Simulation summary

An oxygen divacancy (v_O–v_O) in alpha-Al2O3 (charge +2, atom: Al with 4 O at 1.82 to 1.96 Å, 1.9 Å from the defect) was studied in HSE06 ΔSCF on r²SCAN geometries (remark: such values missed their lab check, which had only other elements), where its Al 2p core-level shift relative to the perfect crystal equals 0.14 eV.

Bi replacing Al in 2H-AlN was studied in r²SCAN with HSE06 band edges (remark: such peaks were too low in GaN), where its vertical emission energy for radiative electron capture by the +1 state equals 2.29 eV.

a neutral B atom interacting with a neutral Cs atom in vacuum (lowest-lying state found, measured from the free-atom dissociation limit) was studied in scalar-relativistic ωB97M-V (remark: not checked against measurements), where its interatomic potential at 1.2 Å equals 30.59 eV, its interatomic potential at 1.3 Å equals 20.43 eV, its interatomic potential at 1.4 Å equals 13.70 eV, its interatomic potential at 1.5 Å equals 9.239 eV, its interatomic potential at 1.6 Å equals 6.248 eV and its interatomic potential at 1.8 Å equals 2.727 eV.

the aqueous Si(OH)F2-OSiH3 + HF2⁻ reaction (Si–O cleavage, SiO2 cluster model) (1 further explicit water, etchant at 1 mol/L, associative path) was studied in ωB97M-V/SMD//B3LYP-D4 (remark: this method missed its lab check; with so few waters the separated reactants lie too high, so the etchant seems too reactive), where its ΔG(separated reactants → reactant complex) at 25 °C equals 9.1 kJ mol⁻¹, its ΔG‡(TS1) vs. separated reactants (Si–F formation + H transfer, 25 °C) equals 16.2 kJ mol⁻¹, its Gibbs free energy change for forming the intermediate adduct from the separated reactants at 25 °C equals -10.3 kJ mol⁻¹, its G(TS2) − G(separated reactants) for Si–O bond breaking with H transfer at 25 °C equals 29.4 kJ mol⁻¹ and its free energy of the product complex with respect to the isolated reactants at 25 °C equals -25.8 kJ mol⁻¹.

Within LAK, Y2Rh3Sn5 (Cmc21) (r2SCAN structure, axes a < c < b) is found to have a ρ₀λ product along a (constant mean free path approximation) of 10.7 ×10⁻¹⁶ Ω m², a b-axis ρ₀λ figure of merit in the constant-mean-free-path approximation of 97.3 ×10⁻¹⁶ Ω m², a ρ₀λ product along c (constant mean free path approximation) of 36.9 ×10⁻¹⁶ Ω m² and a resistivity times electron mean free path (same λ for all states, from the directional mean of the conductivity) of 22.9 ×10⁻¹⁶ Ω m².

the surface reaction NH3* + F* → NH2* + HF* on the Al-terminated Al3Ta(110) surface was studied in harmonic transition-state theory on RPBE//rev-vdW-DF2 (remark: a lower minimum lies just before the saddle), where its lg(kf/s⁻¹) at 200 °C, site-normalised, unit coverages equals -1.4, its lg(kf/s⁻¹) at 300 °C, site-normalised, unit coverages equals 1.0 and its lg(kf/s⁻¹) at 400 °C, site-normalised, unit coverages equals 2.7.

Ir in an interstitial position (Ir_i) in β-Si3N4 (most stable geometry for each charge state) was studied in HSE06 (remark: the supercell may bias an open shell's anisotropy; not checked against measurements), where its biaxial strain coefficient of the formation energy ((001) plane, tensile strain positive) in charge state +1, Fermi energy at the valence-band maximum equals -67 meV/% and its rate of change of formation energy with axial tensile strain, stress applied along [100] only, charge +1, electron chemical potential at the valence band maximum equals -19 meV/%.

Tc at the Ga position in InGaZnO4 (P2/m, monoclinic) (ordered cation distribution, stable (not metastable) configuration for each charge state) was studied in HSE06 (remark: not checked against measurements), where its donor level (+/0) above Ev equals 2.72 eV, its pressure coefficient of the (+1/0) transition level relative to the valence band maximum equals -3 meV/GPa and its pressure coefficient of the depth of the (+1/0) charge transition level below the conduction band edge equals 26 meV/GPa.

Within r²SCAN-D4/SMD//B3LYP-D4 with 12 explicit outer waters, the substitution of NH3 for H2O in aqueous [Ba(H2O)9]²⁺ to form [Ba(NH3)(H2O)8]²⁺ (remark: the same calculation in ωB97M-V/SMD missed its lab check; the method's mean absolute error on like measurements is 1.9 log units) is found to have a lg K for complex formation at 25 °C of -1.1.

Within r2SCAN, a Ga atom (bonded to 4 O; 2.08 Å from the defect) at an O vacancy holding one H (charge -1; as H on metal; the missing O was bonded to 1 In, 2 Ga and 1 Zn; nearest metals Zn at 1.5 Å, Ga at 1.8 Å, Ga at 2.1 Å, Zn at 2.6 Å and In at 3.6 Å) in amorphous mixed oxide of indium, gallium and zinc in the atomic proportions 2:3:1 (remark: not checked against measurements; a learned potential made the glass; metals trap two of the electrons, and in HSE06 such forms are almost never as stable as charge +1; without the cell's charged background, about 0.2 eV higher per unit of positive charge; with the core hole its sign may differ) is found to have an initial-state Ga 1s core-level shift (CLS) from the mean Ga binding energy in the defect-free film of -0.12 eV and an initial-state gallium 1s core-electron binding energy minus that of the same atom without the defect of -0.23 eV.

the gas-phase reaction Zr(iBu)4 → Zr(iBu)3 + iBu was studied in a collision-limit estimate on PBE0-D3(BJ) (remark: not checked against measurements), where its upper-bound log10 k(p→∞) at 200 °C, with k in s⁻¹ equals -11.3, its upper-bound log10 k(p→∞) at 300 °C, with k in s⁻¹ equals -5.7 and its upper-bound log10 k(p→∞) at 400 °C, with k in s⁻¹ equals -1.7.

Within r2SCAN, the F-H pair (F_O–H_i) in ordered Hf0.5Zr0.5O2 (Pc, no. 7) (polar ortho. phase, Hf and Zr (001) planes stacked alternately, O site of coordination number 3, net charge -2, C1 defect symmetry) is found to have a smallest bond length r(H–Zr) at the defect centre (96-site cell, one-point Brillouin-zone sampling) of 1.913 Å, a bond length r(F–Hf) at the defect centre (96-site cell, one-point Brillouin-zone sampling) of 2.178 Å and a net μ_spin of 0 Bohr magnetons.